Calculated properties

Within a photovoltaic cell's simulation (drift-diffusion, with HSE06's gap and AMSET on r2SCAN's bands), Cu2SiSe3 in Cc, monoclinic is found to have an optical-to-electrical conversion efficiency under 520 nm laser irradiation of 38.1 %, a fill factor under 520 nm laser illumination of 84 %, a short-circuit responsivity under a 520 nm laser of 412 mA/W and a V_oc under 520 nm laser irradiation of 1.10 V.
Ti3Re2Ga in P4/mmm was studied in r2SCAN, where its rigidity modulus equals 83 GPa and its modulus of elasticity in tension equals 216 GPa.